| Formula | System | Theory | Remark | ETS − E(gas-phase reactant) [eV] |
|---|---|---|---|---|
| CH3CH(CH3)OH(ads) → CH3CH(CH3)O(ads) + H(ads) on Ru(0001) at an O precoverage of 9.8 nm⁻² | 1.02 nm² cell | RPBE//rev-vdW-DF2 | any barrier to entering the layer is left out | 1.12 |